Crystal	System	Theory	Remark	Result
Pca2_1 Hf0.5Zr0.5O2 (010) slab in vacuum (3 cation layers)	polar axis c, Hf and Zr in alternate planes, bare	r²SCAN on r²SCAN+rVV10 geometries	not checked against measurements; it may have no barrier to the lower form; only metastable	absolute electrostatic potential energy difference between the vacuum regions on either side of the slab 0.21 eV
aqueous cleavage of the Si-N bond of SiCl(OH)2-NHSiH3 (a cluster model of nitride with leftover Cl) by HF with H3PO4	3 further explicit waters, etchant at 1 mol/L, its parts already together, associative path	r²SCAN-D4/SMD//B3LYP-D4	this method missed its lab check; in ωB97M-V/SMD it lies below a neighboring minimum, so is no barrier from that side	ΔG at 25 °C from the separated reactants to the first transition state (Si–O bond formation with hydrogen transfer) 38.7 kJ/mol; free energy of the hydrogen-transfer transition state TS2 with respect to the isolated reactants at 25 °C 37.1 kJ/mol
C(CHCH3)CHCHCHCH ring adsorbed on Co/Si-terminated CoSi2(110)	-	detailed balance with unit sticking on rev-vdW-DF2	this method missed its lab check on binding energies	lg(k_des/s⁻¹) at T = 200 °C -3.1; lg(k_des/s⁻¹) at T = 300 °C 0.9; lg(k_des/s⁻¹) at T = 400 °C 3.8
P adatom on Pt(111)	-	r²SCAN+rVV10	the program warned about an electronic state	nearest-neighbor Pt distance at the lowest-energy site 2.25 Å; height h at the preferred adsorption site, above the top atom of the clean surface 1.62 Å; Bader charge q in the most favorable site 0.49 e; absolute Hirshfeld spin moment of the adatom at its most stable site 0.00 μB; ΔE(hcp − fcc) 0.072 eV
zircon-type ZrSiO4	H–F complex (H_i–F_O), charge -1, spin 1/2, about C1 symmetry, nucleus: O with 1 Si at 1.61 Å and 2 Zr at 2.19 Å, 2.19 Å from the atom with the most spin, the higher in isotropic coupling's size of 2 such	PBEsol on HSE06 geometries	the sign means little, as η is near 1	¹⁷O quadrupole coupling constant 2.52 MHz
ordered In0.5Ga0.5As	struck As lattice atom, CuAu-ordered zinc blende structure, bonded to 2 Ga and 2 In, 144-atom cell at 0 K, kicked about 3° off [1-11], 5° from pointing at a bonded neighbour, on a line that passes 0.2 Å from the Ga atom 2.5 Å ahead, one trajectory after a recoil of 9.95 eV	RPBE on r²SCAN geometries	not checked against measurements	total formation energy of the relaxed residual defects 3.88 eV
Tl-doped ZnO (P63mc, 6.25% of Zn sites substituted, 2.6×10²¹ cm⁻³)	periodic array of neutral dopants, at the undoped r2SCAN lattice, no spin-orbit coupling	LAK on r²SCAN geometries	the same calculation in HSE06 missed its lab check	band-filling shift of the absorption edge for as many electrons in the rigid bands of the dopant-free host 1.965 eV; electron optical mass (pristine host, rigid-band model, same carrier concentration) 0.579 m_0; unscreened plasma energy of the undoped host in the rigid-band approximation at the same electron concentration 2.51 eV
InSb(110) clean surface	neutral As atom on Sb's site, 1.80 nm² cell	r²SCAN+rVV10	-	Bader charge of the As atom in the top atomic layer -0.69 e; Bader charge of As in the second atomic layer -0.81 e; third-layer As Bader charge -0.81 e; atoms-in-molecules charge of As, fourth atomic layer -0.80 e; Bader charge of As in the fifth subsurface layer -0.81 e
Ga dangling bond back-bonded to three N atoms near the HfO2/GaN(0001) interface	0.7 Å into the GaN from interface 1, the Ga face, (0001), of GaN against HfO2, total charge 0, reaction: Ga-H + H2O → Ga-OH + H2	HISS + transition-state theory with a kT/h prefactor	one path at one site in one model; not checked against measurements	decadic logarithm of the forward rate constant in 1/s, corrected for zero-point energy, at 125 °C -4.1; decadic logarithm of the forward rate constant in 1/s, corrected for zero-point energy, at 400 °C 3.1; common logarithm of the zero-point-corrected back-reaction rate in s⁻¹ at 125 °C -5.7; common logarithm of the zero-point-corrected back-reaction rate in s⁻¹ at 400 °C 2.1
non-crystalline Ga2O3	O atom (bonded to 3 Ga; 2.84 Å from the defect) at interstitial H (charge -1; as H on metal; nearest metals Ga at 1.5 Å, Ga at 2.6 Å, Ga at 3.4 Å, Ga at 3.4 Å and Ga at 3.5 Å)	r2SCAN meta-GGA	such values missed their lab check; a learned potential made the glass; usually not the lowest form at this charge	¹⁷O QCC (C_Q) 4.95 MHz; EFG asymmetry parameter η 0.37
ligand substitution [Hf(OH)2(H2O)6]²⁺ + C6H6O3 ⇄ [Hf(C6H5O3)(OH)(H2O)4]²⁺ + 3 H2O in aqueous medium	ligand, in any protonation state: maltolate	ωB97M-V/SMD//B3LYP-D4 with no outer waters	not checked against measurements, and ωB97M-V/SMD's mean absolute error on binding constants is 9.3 log units	common logarithm of the reaction equilibrium constant at 25 °C 11.7; ΔrG° at 25 °C -66.5 kJ/mol
non-crystalline InGaZnO4 carrying 6.9 OH per nm² of surface	C atom (bonded to 3 H and N; C-N 1.46 Å; one of 2 alike) of intact adsorbed Hf(NEtMe)4, coverage 0.43 per nm²	PBEsol ΔSCF on r²SCAN+rVV10 geometries	not checked against measurements; one small patch, and a learned potential made the glass; the surface is metastable, as it has a lower form; at best metastable, as a reacted form is lower	C 1s binding-energy shift relative to gas-phase Hf(NEtMe)4 (C bonded to 3 H and N), averaged over 4 atoms of this kind -1.01 eV